We ran DFT (LDA) on SrCaSb2O2Se3 (Cm) and found that its formation energy is -1.72 eV/atom.
We ran r2SCAN+rVV10 on Sr2FeO3 (No. 71) and found that its formation energy is -2.53 eV/atom.
We ran BEEF-vdW on Ta5Mo4Ni (No. 123) (remark: doubtful: it includes the strain energy of another functional's geometry) and found that its formation energy is -0.16 eV/atom.
When Au5SnAs2 (No. 71) is calculated with mBEEF (remark: doubtful: it includes the strain energy of another functional's geometry), the formation energy is 0.02 eV/atom.